Calculated properties

When KZrTe₂ [No. 160] is calculated with r2SCAN+SOC (remark: doubtful: it includes the strain energy of another functional's geometry), the ΔEf is -1.2 eV atom⁻¹.
When YHfN₂ [No. 166] is calculated with SevenNet-0 (machine-learned potential), the bulk modulus B is 173 GPa.